DFT results

compound, case, method, remark, "radius of the largest cavity at a strain of 15%, from its centre to the nearest nucleus [Å]", largest lateral slip between neighbouring atoms at 15% strain [Å]
Σ13 (431)[-111] symmetric tilt grain boundary in bcc Mo, "normal tension at 0 K, lateral dimensions held fixed, 40-site periodic bicrystal, 2.7 Å narrowest, boundaries 13 Å apart, 450 eV basis cutoff, strain taken against the clean bicrystal's length", DFT (r2SCAN), not fully relaxed, 2.6, 0.2